ScNbC2 in R-3m was studied in PBEsol (remark: without LO-TO splitting), where its ω_max(Γ) equals 699 cm⁻¹.
Within PBEsol, MgZnSi2O6 in R3 is found to have a lattice constant a of 4.755 Å and a lattice constant c of 13.70 Å.
cerium oxytelluride(101) surface in I4/mmm (t_film = 3.9 Å) was studied in PBE, where its mean distance to the closest neighbouring atom equals 2.397 Å, its film thickness t from the outermost nuclear positions equals 2.038 Å and its minimum distance between any two atoms equals 2.210 Å.
Al3GaN4 in P-43m was studied in r2SCAN, where its enthalpy of mixing ΔH_mix from the F-43m end members GaN and AlN equals 0.025 meV/atom.
Within r2SCAN, the (11-20) surface of TaWN2 in P3m1 (7.6 Å film) (remark: doubtful: it includes the strain energy of another functional's geometry) is found to have a surface energy of 1.24 J m⁻².
A Zn-on-Ga substitution (site 1 of 2) in defect chalcopyrite mercury gallium telluride in I-4 (substitution level 1/10) was studied in PBEsol, where its calculated largest eigenvalue gap in the neighborhood of the Fermi level equals 0.780 eV and its calculated occupied-unoccupied gap equals 0.000 eV.
Within PBE, CoTi(110) surface in Pm-3m (t_film = 6.2 Å) (remark: doubtful) is found to have an E_vac − EF of 4.19 eV.
A sheet of WSeTe in R3m (1 layer) was studied in B3LYP, where its calculated electronic band gap equals 2.37 eV.
A Ti-on-Nb substitution (site 4 of 4) in Nb6AsP5 in C2 (16.7% Ti doping) was studied in PBE, where its lattice constant a equals 4.750 Å, its lattice parameter b equals 11.50 Å, its lattice constant c equals 7.491 Å, its average nearest-neighbor distance at the 6-coordinate dopant site equals 2.544 Å and its ΔV/V (per-atom volumes) equals -0.363 %.
GaSc2InN4 in P1 was studied in PET-MAD-S 1.6+D3(BJ) (machine-learned potential) (remark: doubtful: it relaxed to a cell whose proportions differ from the given one's by over 8%), where its enthalpy of mixing ΔH_mix from the Cm end members GaIn3N4 and GaSc3N4 equals 54.46 meV/atom.
Within PBE0@PBE, cristobalite-type boron arsenate(100) surface (t_film = 4.6 Å) is found to have a calculated electronic band gap of 5.41 eV.
InGa2As3 in Cm was studied in GFN1-xTB (tight binding), where its V/N equals 24.4 Å3/atom.
Si3H in P-3m1 was studied in rev-vdW-DF2, where its lattice constant a equals 3.857 Å, its lattice constant c equals 11.28 Å, its ρ equals 1.948 g cm⁻³, its mean distance to the closest neighbouring atom equals 1.934 Å and its average layer-to-layer distance equals 11.28 Å.
Neutral antisite Pd on the Si sublattice (next to 6 Co, 1 Pd and 6 Si) in Co3PdSi4 in R3 (32 atoms per supercell) was studied in optB88-vdW, where its DOS near EF (about ±0.4 eV) equals 0.366 states/eV per atom.
Within PBE, Fe2VN3(11-20) surface in P3m1 (t_film = 6.0 Å) is found to have a net spin moment of 0.13 Bohr magnetons per atom.
Within non-SCC DFTB (tight binding), Si5C3 in Cm is found to have a V/N of 14.6 Å3/atom.
Within HSE03, Cd2HgZn2S5(11-20) surface in R3m (t_film = 6.0 Å) is found to have an EA of 3.85 eV.
In2AlP2As(11-20) surface in P3m1 (t_film = 8.3 Å) was studied in HSEsol, where its ionization potential equals 5.78 eV.
The (11-20) surface of AgAl in R-3m (10.4 Å film) was studied in PBE, where its surface energy equals 0.82 J m⁻².
Within PBE, neutral antisite Mo on the Al sublattice (next to 9 Al and 3 Nb) in NbMoAl10 in R-3 (48 atoms per supercell) is found to have a DOS near EF (about ±0.4 eV) of 0.277 states/eV per atom.
Within PBEsol, a 2D sheet of boron nitride in P-6m2 (2 monolayers) (remark: doubtful) is found to have an ionization potential of 5.94 eV.
Within r2SCAN, neutral antisite Sb on the Cu sublattice in SrCuSb in P63/mmc (24 atoms per supercell) is found to have a DOS near EF (about ±0.4 eV) of 0.154 states/eV per atom.
La3YO4I4 in I4mm was studied in PBE+D3(BJ), where its ρ equals 5.927 g cm⁻³, its mean distance to the closest neighbouring atom equals 2.675 Å, its lattice constant a equals 5.774 Å, its lattice constant c equals 18.11 Å, its mean nearest-neighbour (NN) distance of lanthanum for a coordination number of 4 equals 2.385 Å and its mean nearest-neighbour (NN) distance of yttrium for a coordination number of 4 equals 2.252 Å.
A neutral N vacancy defect in zirconium mononitride in P63/mmc (supercell of 36 atoms, under nitrogen-rich conditions) was studied in SCAN (remark: doubtful: it includes the strain energy of another functional's geometry), where its E_f equals 3.77 eV.
Within r2SCAN+D3(BJ), In2SeS in Pm is found to have a formation enthalpy of -0.70 eV/atom.
Within r2SCAN, the (111) surface of CuAu3 in Pm-3m (4.6 Å film) (remark: doubtful: it includes the strain energy of another functional's geometry) is found to have a surface energy of 0.83 J m⁻².
A 2D sheet of β-lead monoxide (4 monolayers) was studied in MACE-MPA-0+D3(BJ) (machine-learned potential), where its cleavage energy equals 0.48 J m⁻².
SnGe in P63mc was studied in r2SCAN+D3(BJ), where its DOS near EF (about ±0.2 eV) equals 0.018 states/eV per atom.
Within PBEsol, the (110) surface of thortveitite-type Mg2As2O7 in C2/m (10.2 Å film) is found to have a mean distance to the closest neighbouring atom of 1.761 Å, a film thickness t from the outermost nuclear positions of 9.514 Å and a minimum distance between any two atoms of 1.688 Å.
Li substituting for Ta (next to 4 Nb and 4 Ta) in Ta3Nb in Fm-3m (1 in 24) was studied in r2SCAN, where its DOS near EF (about ±0.4 eV) equals 1.182 states/eV per atom.
YSc3InN5 in Cm was studied in SCAN, where its calculated largest eigenvalue gap in the neighborhood of the Fermi level equals 1.120 eV and its calculated occupied-unoccupied gap equals 1.120 eV.
In2Ga2AlSbAs4 in Cm was studied in PBEsol+D3(BJ) (remark: doubtful: it includes the strain energy of another functional's geometry), where its enthalpy of mixing ΔH_mix from the Cm end members In2Ga2AlSb5 and In2Ga2AlAs5 equals 8.925 meV/atom.